Formula & Symmetry & Case & Method & Remark & Result \\
\hline
TiMn₂ & Fd3̄m & Fe_Mn defect, 1 in 16 & r²SCAN & doubtful & electronic DOS in a window of about ±0.4 eV centered on the Fermi energy 0.716 states/eV per atom; spin polarization near EF -0.78 %; net spin magnetic moment per cell 17.27 Bohr magnetons; largest atomic spin magnetic moment 2.784 Bohr magnetons \\
V₆CrMo₃Al₂ & I4mm & - & HSE & - & calculated E_gap 0.00 eV \\
B₄PAs₂Sb & Cm & P_Sb⁰ defect, 48-atom cell & HSE & - & calculated largest eigenvalue gap in the neighborhood of the Fermi level 1.509 eV; calculated energy separation between the highest filled and lowest empty states 1.509 eV \\
Ta₂Nb₅N₇ & P6̄m2 & - & GGA-PBEsol & - & modulus of rigidity (Hill average) 235.4 GPa; E_VRH 575.1 GPa; elastic stiffness coefficient c11 622.1 GPa; elastic stiffness coefficient c12 219.0 GPa; elastic stiffness coefficient c13 151.4 GPa \\
6H-perovskite NaBa₃Ru₂O₉ & - & - & vdW-DF2 & not the ground state; doubtful: it includes the strain energy of another functional's geometry & enthalpy of formation -2.20 eV per atom \\
In₃Ga₅P₆As₂ & R3m & - & MS-PBEl & - & calculated largest eigenvalue gap in the neighborhood of the Fermi level 0.564 eV; calculated energy separation between the highest filled and lowest empty states 0.564 eV \\
Hf₃Rh₂In₃ & P6̄2m & Fe_Rh defect, 1 in 6 & AM05 & doubtful: it includes the strain energy of another functional's geometry & substitution energy E_sub 1.10 eV \\
Mo₃ReS₆Te₂ & P1 & As_S defect (site 6 of 6), 1 in 12 & HSE06+D3(BJ) & - & electronic DOS in a window of about ±0.4 eV centered on the Fermi energy 0.165 states/eV per atom \\
K₂ZnSi₂O₆ & C222₁ & N_O defect (site 1 of 4), 1 in 24 & r2SCAN+rVV10 & - & net spin magnetic moment per cell 1 Bohr magnetons; largest atomic spin magnetic moment 0.566 Bohr magnetons \\
FeRh2Ge & - & (100) film, about 8 Å thick (on the ordered crystal's own axes), with Ru for the outermost Fe & HSE & - & net magnetization 0.94 μB per atom \\
beta-TaNO & - & Zn_Ta defect, 1 in 8 & DFT-LDA & doubtful: it includes the strain energy of another functional's geometry & substitution energy E_sub 8.51 eV \\
Ni₄Pd & Immm & - & PBEsol+DMFT & - & largest local d moment surviving at long times in the paramagnet 0.432 Bohr magnetons; largest unscreened (instantaneous) d-shell local moment 1.050 Bohr magnetons; effective mass enhancement 2.551 \\